DFT results

near-interface N_O plus F in an a-HfO2/a-In2O3 stack, 5.5 Å into the amorphous In2O3 from interface 1
functional: TASK
remark: one site in one model; shallow levels aren't counted; includes a wider rearrangement of the stack; its depth differs with its charge
stable charge with the Fermi level at the VBM of amorphous In2O3: 6 e
stable charge with the Fermi level at the CBM of amorphous In2O3: 4 e